Crystal & Space group & Case & Functional & Remark & Result \\
\hline
trigonal CsRbCd$_2$P$_2$ & No. 164 & C on the P site, on 1 of 8 sublattice sites & r²SCAN & doubtful: the moment doesn't fit the electron count, so bands are partly filled on this k-mesh & net spin moment of the cell 0.535 μB; largest spin moment on one atom 0.141 μB \\
double perovskite Ca$_2$NiWO$_6$ (010) surface & - & 8.3 Å thick film & vdW-DF-cx & - & largest spin moment on one atom 1.542 μB \\
orthorhombic La$_4$RuIr (010) surface & No. 65 & 14.2 Å thick film & HSE06 & doubtful: it includes the strain energy of another functional's geometry & surface energy 0.69 J/m² \\
Hf3Au5 & P4/mmm & neutral Au vacancy (site 3 of 3), 32-atom cell, Au-rich & AM05 & doubtful: it includes the strain energy of another functional's geometry & formation energy 1.94 eV \\
orthorhombic Ca$_3$Au$_6$Si$_2$Ge$_4$ & No. 42 & - & r²SCAN & doubtful: it includes the strain energy of another functional's geometry & energy of mixing from CaAu2Ge2 and CaAu2Si2 in the I4/mmm structure -2.234 meV/atom \\
Nb$_2$IrPd & - & (110) film, t ≈ 8 Å, outermost Nb atoms replaced with Ti & PBEsol & - & mean distance to the nearest neighbour 2.634 Å; height between the outermost atoms 6.023 Å; distance from a replaced site to the nearest atom of the rest of the film 2.528 Å \\
tetragonal MoCu & No. 123 & Nb on the Mo site, on 1 of 16 sublattice sites & r²SCAN+rVV10 & - & substitution energy -0.30 eV \\
triclinic Zr$_2$Ni$_2$P$_3$ & No. 2 & Fe on the Ni site (site 1 of 2), on 1 of 8 sublattice sites & BEEF-vdW & - & density of states within about 0.4 eV of the Fermi level 0.502 states/eV per atom \\
Hg3STe2 & Cmc21 & (010) surface, 7.7 Å film & HISS & - & electron affinity 4.14 eV \\
hexagonal TiZnGa (11$\bar{2}$0) surface & No. 187 & 8.4 Å thick film & PBEsol & - & density of states within about 0.2 eV of the Fermi level 0.712 states/eV per atom \\
monoclinic YScTa$_2$O$_8$ & No. 3 & neutral Ta vacancy defect (site 2 of 2), cell size N$_{atoms}$ = 24 & r²SCAN & - & mean outward shift of the defect site's first shell of neighbours 0.276 Å; largest shift of a host atom 0.641 Å \\
Ag2PdO2 & C2/m & - & HSE06 & - & shortest distance between two atoms 2.004 Å \\
monoclinic RbBr$_2$Cl (010) surface & No. 8 & 5.1 Å thick film & HSE06 & - & computed band gap 3.68 eV \\
trigonal ScCu$_8$Sn$_3$ & No. 156 & neutral Sn vacancy defect (next to 12 Cu and 4 Sn), 36-atom supercell, referenced to the pure elements & r²SCAN & - & formation energy -0.25 eV \\
Cs2PtP2 & Cmcm & neutral Cs vacancy (14-fold site), 30-atom cell & DD-RSH-CAM & - & computed widest gap near the Fermi level 1.493 eV; net spin moment of the cell 1 μB; largest spin moment on one atom 0.230 μB \\
tetragonal Ca$_2$CuGa$_3$Al$_4$ & No. 115 & neutral Ga-on-Al antisite (site 1 of 3), 30-atom supercell, referenced to the pure elements & r²SCAN & - & formation energy 0.05 eV \\